Within r2SCAN meta-GGA, MoScC₂ (P6₃/mmc, no. 194) is found to have a formation enthalpy of -0.5 eV atom⁻¹. ZnK₂H₄ (F-43m, no. 216) was studied in r2SCAN+rVV10, where its formation enthalpy equals -0.2 eV atom⁻¹.